| Formula | Space group | Theory | Result | expt. |
|---|---|---|---|---|
| Pt7IrO15F | P31 | B3LYP | density 12.28 g/cm³; energy above competing phases 127 meV/atom | - |
| WCrGe | I4/mmm | r2SCAN | density 11.21 g/cm³; energy above competing phases 138 meV/atom; cohesive energy 4.98 eV/atom; states at Fermi level 0.28 per eV per atom | - |
| Cs7Mo3O13 | P-1 | r²SCAN+U | density 4.27 g/cm³; energy above competing phases 34 meV/atom | - |
| TiPt5Si | P4/mmm | r2SCAN | density 16.27 g/cm³; energy above competing phases 163 meV/atom; cohesive energy 6.13 eV/atom; states at Fermi level 0.32 per eV per atom | - |
| TlGdSe2 | R-3m | r2SCAN | density 7.26 g/cm³; energy above competing phases -49 meV/atom; cohesive energy 4.37 eV/atom | TlGdSe2 (monoclinic): density = 7.13 g/cm³ (X-ray) |
| ordered NiGe0.75Si0.25 | P21/m | r2SCAN | density 7.71 g/cm³; energy above competing phases 21 meV/atom; cohesive energy 4.67 eV/atom; states at Fermi level 0.27 per eV per atom | - |
| Hf2GeSi3 | C2 | r2SCAN | density 8.68 g/cm³; energy above competing phases 114 meV/atom; cohesive energy 5.56 eV/atom; states at Fermi level 0.29 per eV per atom | - |
| Mg8MoCd8Sn15As32 | P-4 | r²SCAN+rVV10 | density 5.07 g/cm³; energy above competing phases 32 meV/atom; cohesive energy 3.10 eV/atom | - |
| Rb2Zn3S4 | Ibam | r²SCAN+rVV10 | density 3.90 g/cm³; energy above competing phases -28 meV/atom; cohesive energy 3.27 eV/atom | - |
| TiV5C6 | C2/m | r2SCAN | density 5.71 g/cm³; energy above competing phases 60 meV/atom; cohesive energy 6.75 eV/atom; states at Fermi level 0.51 per eV per atom | - |
| ZrGa2Al | P4/mmm | r2SCAN | density 6.29 g/cm³; energy above competing phases 75 meV/atom; cohesive energy 4.22 eV/atom; states at Fermi level 0.40 per eV per atom | - |
| PdPtGa2 | Fm-3m | r2SCAN | density 12.46 g/cm³; cohesive energy 4.42 eV/atom; states at Fermi level 0.334 per eV per atom | - |